Calculations on the reaction MoF6 → MoF5* + F* at a full inhibitor layer of pyridine (bound by pyridine → C5H4N* + ½ H2; 4.7 per nm²) on bare W(110) (1.48 nm² cell) with r²SCAN+rVV10 (remark: not checked against measurements; from a constrained structure, not a true saddle; other bonds change too; the inhibitors move aside, over an unknown barrier; the top may be a constrained point on the way into the layer) yield a TS energy relative to separated reactants of -0.80 eV and an increase in TS energy caused by the inhibitor, relative to the uninhibited surface, each at its best site of 2.44 eV.
With r²SCAN+rVV10, we obtain for the reaction Ru(tmm)(CO)3 → Ru(tmm)(CO)2* + CO (Ru(tmm)(CO)3 = tricarbonyl(trimethylenemethane)ruthenium) at a full inhibitor layer of methanesulfonic acid (bound by MeSO3H + NH2* → CH3SO3* + NH3; 3.4 per nm²), less one molecule per cell, on amorphous Si3N4 with 4.3 NH2 and 4.3 NH per nm² (1.16 nm² cell) (remark: not checked against measurements; an unconfirmed saddle; its edge-sharing tetrahedra may be unusually reactive; one patch of a glass that a learned potential made; the slab has a lower form) a TS energy relative to separated reactants of 1.30 eV, a reaction barrier from the adsorbed state of 1.97 eV and an increase in TS energy caused by the inhibitor, relative to the uninhibited surface, each at its best site of 0.38 eV.
With rev-vdW-DF2//r²SCAN+rVV10, we obtain for the reaction O-H* + RuO4 → O-RuO3(OH)* at a full inhibitor layer of methanesulfonic acid (bound by MeSO3H + OH* → CH3SO3* + H2O; 3.4 per nm²) on a-SiO2 (4.1 OH/nm²) (A = 1.45 nm² per cell) (remark: not checked against measurements; one patch of a glass that a learned potential made; the slab has a lower form) a TS energy relative to separated reactants of 1.61 eV, a reaction barrier from the adsorbed state of 2.01 eV, an increase in TS energy caused by the inhibitor, relative to the uninhibited surface, each at its best site of 0.90 eV and a ΔE, separated reactants → adsorbed products of 1.56 eV.
Calculations on the reaction [C4H9S]* + MoCl5 → Cl* + [C4H9S]MoCl4 at a full inhibitor layer of butanethiol (bound by BuSH → C4H9S* + H*; 0.8 per nm²) on bare amorphous HfO2 (1.19 nm² cell) with r²SCAN+rVV10 (remark: not checked against measurements; one patch of a glass that a learned potential made) yield a TS energy relative to separated reactants of -1.44 eV, a reaction barrier from the adsorbed state of 1.34 eV, a ΔE, separated reactants → adsorbed products of -2.06 eV and an energy of the separated products relative to the separated reactants of -0.86 eV.
Calculations on the reaction O-[C3H9Si]* + GaCl3 → O-GaCl2* + [C3H9Si]Cl at a full inhibitor layer of (dimethylamino)trimethylsilane (bound by SiMe3(NMe2) + H* → SiC3H9* + C2H7N; 2.7 per nm²) on a-Al2O3 (7.2 OH/nm²) (A = 1.11 nm² per cell) with ωB97M-V//r²SCAN+rVV10 (remark: not checked against measurements; one patch of a glass that a learned potential made; the slab has a lower form) yield a TS energy relative to separated reactants of 0.17 eV, a reaction barrier from the adsorbed state of 1.61 eV, a ΔE, separated reactants → adsorbed products of -0.11 eV and an energy of the separated products relative to the separated reactants of 0.08 eV.
With rev-vdW-DF2//r²SCAN+rVV10, we obtain for the reaction Ru(dmbd)(CO)3 → C9H9O3Ru* + H* (by C-H scission; Ru(dmbd)(CO)3 = tricarbonyl(2,3-dimethylbutadiene)ruthenium) at a full inhibitor layer of acetylacetone (enol) (bound by Hacac → C5H7O2* + ½ H2; 2.5 per nm²), less one molecule per cell, on clean (0001) surface of ruthenium (A = 1.57 nm² per cell) (remark: not checked against measurements; the inhibitors move aside, over an unknown barrier) a TS energy relative to separated reactants of -0.34 eV, a reaction barrier from the adsorbed state of 0.34 eV, an increase in TS energy caused by the inhibitor, relative to the uninhibited surface, each at its best site of 2.84 eV and a ΔE, separated reactants → adsorbed products of -1.08 eV.
With optB88-vdW//r²SCAN+rVV10, we obtain for the reaction MoO2Cl2 → MoO2Cl* + Cl* at a full inhibitor layer of trimethoxy(propyl)silane (bound by Si(nPr)(OMe)3 → SiC5H13O2* + CH2O* + ½ H2; 2.0 per nm²) on bare Mo(110) (1.54 nm² cell) (remark: not checked against measurements; the inhibitors move aside, over an unknown barrier; the top may be a constrained point on the way into the layer) a TS energy relative to separated reactants of -0.56 eV.
Calculations on the reaction O-H* + Hf(NMe2)4 → O-Hf(NMe2)3* + HNMe2 (Hf(NMe2)4 = tetrakis(dimethylamido)hafnium) at a full inhibitor layer of trimethoxy(propyl)silane (bound by Si(nPr)(OMe)3 + H* → SiC5H13O2* + CH4O; 2.3 per nm²) on hydroxylated ZrO2(-111) in the monoclinic phase, with 4.5 bridging OH/nm² (A = 1.33 nm² per cell) with r²SCAN+rVV10 (remark: not checked against measurements; from a constrained structure, not a true saddle) yield a TS energy relative to separated reactants of 3.01 eV, a reaction barrier from the adsorbed state of 3.68 eV and an increase in TS energy caused by the inhibitor, relative to the uninhibited surface, each at its best site of 5.49 eV.
With r²SCAN on r²SCAN+rVV10 geometries, we obtain for the reaction Si-H + HBr → Si-Br + H2 of one molecule with one Si-H bond in hydrogenated amorphous silicon nitride (a-SiN:H, 20 at.% H, Si44N62H26 supercell) (search over bonds of this kind, lowest result) (remark: barely checked against measurements; the glass is a bond-switching model; probably about 0.2 eV too low, to judge by coupled cluster on molecules; the molecule may have easier ways to react) an ETS (vs. free gas + empty glass) of 1.13 eV.
Calculations on the reaction Ru(tmm)(CO)3 → C7H5O3Ru* + H* (by C-H scission; Ru(tmm)(CO)3 = tricarbonyl(trimethylenemethane)ruthenium) at a full inhibitor layer of ethanol (bound by EtOH → C2H5O* + ½ H2; 5.4 per nm²) on clean (0001) surface of cobalt (A = 1.47 nm² per cell) with r²SCAN+rVV10 (remark: not checked against measurements; an unconfirmed saddle; the inhibitors move aside, over an unknown barrier) yield a TS energy relative to separated reactants of 1.08 eV, a reaction barrier from the adsorbed state of 1.47 eV and an increase in TS energy caused by the inhibitor, relative to the uninhibited surface, each at its best site of 3.47 eV.
Calculations on the reaction SiH2(g) + NH2* → NH(SiH3)* (insertion in a surface bond) at a surface Ga atom on otherwise H-covered GaN(0001) (H on three top atoms in four, a neighbouring Ga bears H, 1.05 nm² cell) with ωB97M-V//r²SCAN+rVV10 (remark: not checked against measurements; a higher saddle may lie on the way; a structure isn't fully relaxed; the surface rearranged as it relaxed) yield a transition state energy with respect to the isolated reactants of -0.26 eV.
With optB88-vdW//r²SCAN+rVV10, we obtain for the reaction Zr(NMe2)4 → C8H23N4Zr* + H* (by C-H scission; Zr(NMe2)4 = tetrakis(dimethylamido)zirconium) at a full inhibitor layer of acetic acid (bound by AcOH → C2H3O2* + ½ H2; 6.7 per nm²) on bare Cu(111) (1.48 nm² cell) (remark: not checked against measurements; an unconfirmed saddle; the inhibitors move aside, over an unknown barrier) a TS energy relative to separated reactants of 0.49 eV, a reaction barrier from the adsorbed state of 1.28 eV and an increase in TS energy caused by the inhibitor, relative to the uninhibited surface, each at its best site of 1.35 eV.
Calculations on the reaction [C6H13S]* + MoO2Cl2 → Cl* + [C6H13S]MoO2Cl at a full inhibitor layer of hexanethiol (bound by HexSH → C6H13S* + ½ H2; 5.6 per nm²) on bare TiN(100) surface (A = 1.78 nm² per cell) with optB88-vdW//r²SCAN+rVV10 (remark: not checked against measurements; from a constrained structure, not a true saddle; the top may be a constrained point on the way into the layer) yield a TS energy relative to separated reactants of 1.55 eV.
With r²SCAN+rVV10, we obtain for the reaction O-H* + MoO2Cl2 → O-MoO2Cl* + HCl at a full inhibitor layer of bis(dimethylamino)dimethylsilane (bound by SiMe2(NMe2)2 + H* → SiC4H12N* + C2H7N; 3.1 per nm²), less one molecule per cell, on a-Ta2O5 (4.7 OH/nm²) (A = 1.27 nm² per cell) (remark: not checked against measurements; one patch of a glass that a learned potential made; the slab has a lower form) a TS energy relative to separated reactants of -0.14 eV, a reaction barrier from the adsorbed state of 0.32 eV, an increase in TS energy caused by the inhibitor, relative to the uninhibited surface, each at its best site of 1.11 eV, a ΔE, separated reactants → adsorbed products of -0.59 eV and an energy of the separated products relative to the separated reactants of -0.29 eV.
With rev-vdW-DF2 on r²SCAN+rVV10 geometries, we obtain for the reaction Si-N + H2O → Si-OH + H-N of one molecule with one Si-N bond in Hf2Si2O5N2 (amorphous) (at one 1.78 Å bond picked for a low transition state and for a low product, with the attacked Si bonded to 3 O and 1 N, and the leaving N to 3 Si at angles of 116° and 120° to the bond) (remark: barely checked against measurements; a learned potential made the glass; probably about 0.2 eV too low, to judge by coupled cluster on molecules; the search is unsure in glasses with a metal) an ETS (vs. free gas + empty glass) of -0.12 eV and an E_act with respect to the molecule's most favorable state next to the bond of 0.13 eV.
Calculations on the reaction [C6H5N]H* + MoO2Cl2 → [C6H5N]MoO2Cl* + HCl at a full inhibitor layer of aniline (bound by aniline + OH* → C6H6N* + H2O; 2.7 per nm²), less one molecule per cell, on amorphous MoO3 with 4.1 OH per nm² (a model of molybdenum's native oxide) (1.46 nm² cell) with HSE06-D3(BJ)//r²SCAN+rVV10 (remark: not checked against measurements; a structure isn't fully relaxed; from a constrained structure, not a true saddle; one patch of a glass that a learned potential made) yield a TS energy relative to separated reactants of 0.52 eV and a reaction barrier from the adsorbed state of 1.65 eV.